Computed values

Task: estimate the HSE result for substitutional Sn on the Bi site (SnBi) in Bi2SSe2 in C2/m (site fraction 1/14).
Answer: computed max. energy gap near E_F 0.753 eV and computed ε(lowest unoccupied) − ε(highest occupied) 0.000 eV